Computed values

Ag interface diffusion at the Cu(111) ∥ TaN(0001) CSL interface (WC-type TaN, N termination), domain-matched at 4:3 surface unit cells, 30° twist, TaN carrying strains of -0.6% and -0.6% by DFT-PBEsol (remark: the same calculation in r2SCAN missed its lab check; an idealized interface) -> substitutional silver energy relative to the most stable silver state there 0.00 eV, energy difference between the substitutional Ag–vacancy pair on Cu sites and the most stable state of Ag there 0.37 eV
β-Si3N4(0001) with 6.0 NH2 and 6.0 NH per nm², C atom (in a molecule with no bond to the surface; bonded to 3 H and C; one of 3 alike) of intact adsorbed dicobalt hexacarbonyl tert-butylacetylene, coverage 0.67 per nm² by r2SCAN ΔSCF on r2SCAN+rVV10 geometries (remark: not checked against measurements) -> core-level C 1s binding-energy shift (relative to C bonded to 3 H and C in gaseous CCTBA) -0.94 eV, initial-state part of the C 1s shift (relative to C bonded to 3 H and C in gaseous CCTBA) -0.20 eV, final-state (screening) part of the C 1s shift (relative to C bonded to 3 H and C in gaseous CCTBA) -0.74 eV
TiAl (P4/mmm, No. 123), (100)-oriented surface, L1₀, relaxed 1×1 slab, thickness 15.9 Å, separated between planes 1.99 Å apart, Ti+Al termination on both surfaces by DFT-r2SCAN (remark: r2SCAN probably overstates the clean faces' magnetism) -> workfunction 4.00 eV
reaction CH3C(O)CHC(CH2)O* → CH3C(O)CHCCH2* + O* on Si-terminated IrSi(011) (axes b < a < c) precovered with 2.5 OH per nm², periodic surface cell of 1.57 square nanometres by harmonic transition-state theory on optB88-vdW//rev-vdW-DF2 (remark: the same calculation in rev-vdW-DF2 missed its lab check on clean surfaces' barriers) -> log10 of the forward rate coefficient in s⁻¹ at 200 °C 2.9, log10 of the forward rate coefficient in s⁻¹ at 300 °C 4.9, log10 of the forward rate coefficient in s⁻¹ at 400 °C 6.3, log10(k_rev/s⁻¹) at 300 °C, per site at unit coverages 10.3
monoclinic Ga2O3, V_O–S_O pair, charge +1, spin 1/2, on the O site with 3 Ga at a mean 1.91 Å and the O site with 3 Ga at a mean 1.91 Å, about C1 symmetry, nucleus: Ga with 5 O at 1.90 to 2.05 Å, 3.43 Å from the atom with the most spin by DD-PBE0 on HSE06 geometries (remark: this charge is never the stable one) -> nuclear quadrupole coupling constant (NQCC) of gallium-69 27.8 MHz, spin-up minus spin-down electron count in the atom's Voronoi cell 0.106 electrons
AlN(0001) (0.75 ML OH and 0.25 ML H2O filling the Al top sites) + 1.0 HCl adsorbed per nm², in-plane supercell area: 1.00 nm2 by r2SCAN+rVV10 (remark: a rebuilt layer, which a real surface needn't reach; the polar slab has an unscreened field; the starting surface has a lower form) -> surface-modification-induced change in vacuum level relative to the electrostatic potential at the slab center 0.80 eV
GaP(001)-(2×2):H, reaction Si2H6(g) + H* → SiH3* + SiH4(g) (exchange with a surface group; the molecule's Si atom bonds to the surface group's H atom, and the rest of the molecule stays on the surface) at a surface P atom, each dimer capped by a single H, 1.18 nm² supercell by HSE06-D3(BJ)//r2SCAN+rVV10 (remark: not checked against measurements) -> reaction barrier with respect to the adsorbed initial state 1.86 eV, transition state energy E_TS referenced to the non-interacting reactants 1.19 eV, ΔE‡_rev (adsorbed products → TS) 1.27 eV, maximum rise in energy from any state to a later one on the full reaction and desorption profile 1.86 eV
Si, point defect C_i, μ_tot(q = +1) = 1 μB, μ_tot(q = 0) = 0 μB by DFT-r2SCAN -> generalised configuration coordinate offset ΔQ between the +1 and 0 charge states 0.81 amu^½ Å, maximum atomic displacement between charge states +1 and 0 0.07 Å
fluorinated monoclinic HfO2(-111), with 18.3 F per nm², recoil ejection of HfF5 from the surface, kick along the outward normal to the group HfF5 as a whole with ligands that it shared with its neighbours, which has 3 Hf-O and 7 F-Hf bonds to the surface and whose Hf lies 1.78 Å below the highest atom, 1.31 nm² cell at 0 K, one trajectory after a recoil of 11.4 eV by r2SCAN molecular dynamics (remark: may be off, as the trajectory didn't conserve energy well) -> ΔE_pot at 20.04 fs 2.22 eV, ΔE_pot at 44.04 fs 3.25 eV, ΔE_pot at 74.04 fs 6.21 eV, ΔE_pot at 109.49 fs 6.94 eV, ΔE_pot at 157.51 fs 7.84 eV, ΔE_pot at 214.01 fs 7.05 eV
MgO, Ar diffusing interstitially, path: the lowest for long-range travel, charge 0 by DFT-HSE06 (remark: not checked against measurements) -> migration energy 0.47 eV
rutile SnO2 (P42/mnm), Au on Sn's site, charge 0, spin 1/2, about C2h symmetry, nucleus: Sn with 6 O at 2.01 to 2.07 Å, 3.22 Å from the atom with the most spin, mean of 2 alike by PBEsol on HSE06 geometries (remark: the isotropic part lacks core polarization) -> a_iso(¹¹⁹Sn) 104 MHz, anisotropic ¹¹⁹Sn hyperfine coupling constant b (A∥ = a + 2b) -8.16 MHz
clean Ru(10-10) single-crystal surface, ordered monolayer of the phosphonic acid C8H19O3P (R-PO(OH)2 → RPO3H* + ½ H2, R = octyl), areal density 3.49 nm⁻², 2-molecule supercell by optB88-vdW on rev-vdW-DF2 geometries (remark: not checked against measurements; noisy by about 0.05 eV) -> work function of the surface without the monolayer 5.04 eV